Calculated properties

HSE06 predicts that a zirconium–vacancy defect pair (Zr_Hf–V_O) in monoclinic hafnium dioxide (charge +1, spin 1/2, on the O site with 3 Hf at a mean 2.08 Å, about C1 symmetry, nucleus: O with 3 Hf at 2.04 to 2.17 Å, 3.73 Å from the atom with the most spin) has a ¹⁷O isotropic hyperfine coupling constant of -8.57 MHz, an anisotropic ¹⁷O hyperfine coupling constant b (A∥ = a + 2b) of -1.60 MHz, a quadrupolar coupling constant χ of oxygen-17 of 1.18 MHz, a nuclear quadrupole coupling asymmetry η of 0.63, a site spin magnetisation (Voronoi-cell integration) of 0.035 electrons and a net s-electron spin within the atom's projector augmented-wave sphere of 0.001 electrons.

HSE06 predicts that a germanium–silicon defect pair (Ge_Al–Si_Al) in sapphire (aluminium oxide) (charge +1, spin 1/2, about C1 symmetry, nucleus: O with 3 Al at 1.85 to 1.97 Å and 1 Ge at 1.94 Å, 1.94 Å from the atom with the most spin) (remark: this charge is never the stable one) has a ¹⁷O isotropic hyperfine coupling constant of -134 MHz, an anisotropic ¹⁷O hyperfine coupling constant b (A∥ = a + 2b) of -19.7 MHz, a site spin magnetisation (Voronoi-cell integration) of 0.117 electrons, a net s-electron spin within the atom's projector augmented-wave sphere of 0.015 electrons and a p contribution to the site's PAW-sphere spin magnetisation of 0.092 electrons.